Computed values

## HgSb2 in P-3m1
HSE06 results
density of states within about 0.2 eV of the Fermi level: 0.271 states/eV per atom
mean Fermi velocity: 8.967 10⁵ m/s

## Rb3TaSe3Te in Cmc21
HSE06 results
volume: 39 Å³/atom

## Zn4Hg3Se3Te4 in R3m, +2% biaxial strain in the (0001) plane, other dimensions held
SevenNet-0 (machine-learned potential) results
energy relative to the unstrained cell: 6.144 meV/atom
mean in-plane stress, positive in tension: 1.587 GPa

## Nb6GaSn in Pm-3, on the lattice of Nb6GaGe
PBEsol+DMFT results
calculated band gap: 0.0 eV